First-principles data

* tetragonal Pd4PtAlI2 [I4/mmm, #139]: r2SCAN+rVV10 net magnetic moment μ 0.00 Bohr magnetons per atom
* monoclinic AgTaOCl4 [C2, #5]: r2SCAN meta-GGA optical permittivity ε_opt 4.18
* monoclinic HgCoO2 [P2/m, #10]: r2SCAN+U formation energy per atom -0.84 eV atom⁻¹
* wurtzite-derived Zn2PN3: r2SCAN meta-GGA atomic volume 10.4 Å^3/atom
* trigonal Sn4Se3I2 [P-3m1, #164]: HSE06 hybrid DFT calculated bandgap energy 0.39 eV
* orthorhombic CsKSnF4 [Pnma, #62]: r2SCAN meta-GGA mass density 4.01 g/cc, energy above the convex hull of competing phases 33 meV atom⁻¹, cohesive energy 3.93 eV atom⁻¹
* Ba2CuScO4 [P4/mmm]: r2SCAN, of the electrons alone, at long wavelengths index of refraction (n) 2.108, Δn 0.007
* tetragonal Zn3F7 [I-4m2, #119]: r2SCAN+rVV10 formation energy per atom -2.30 eV atom⁻¹
* hexagonal Na4ZnPCl3 [P6_3/mmc, #194]: the Wannier-Mott model (on r2SCAN's masses and permittivity) (remark: by the Wannier-Mott model) calculated binding energy of the exciton associated with the optical gap 0.13 eV
* orthorhombic Li2UF5 [Cmmm, #65]: r2SCAN+U net magnetic moment μ 0.00 Bohr magnetons per atom
* Li2Ag [P6/mmm]: r2SCAN meta-GGA atomic volume 16.1 Å^3/atom
* orthorhombic lead fluoroberyllate [Pnma, #62]: HSE06 hybrid DFT calculated bandgap energy 6.66 eV